DFT results

Ca3NiGa3 (P-1), Pd substituting for Ni, 1 in 4
functional: BLYP
remark: doubtful: it includes the strain energy of another functional's geometry
substitutional energy: -0.89 eV